DFT results

[r2SCAN ΔSCF on r2SCAN+rVV10 geometries] adsorbate-free Ru (0001) facet, surface Ru atom (bonded to 9 Ru, and to Cl of the adsorbate; level with the adsorbate-free surface's top heavy atom; one of 2 alike) beside intact adsorbed HfCl4, surface coverage 0.99 nm⁻² (remark: its lab check passed, but had no case like this): Ru 3d5/2 core-level binding energy relative to E_F (calibrated against one experimental peak) = 279.77 eV, Ru 3d5/2 chemical shift referenced to the substrate's own Ru 3d5/2 line = -0.22 eV, initial-state part of BE(Ru 3d5/2) − BE(substrate Ru 3d5/2) = -0.17 eV, relaxation contribution to the Ru 3d5/2 chemical shift with respect to the substrate peak = -0.05 eV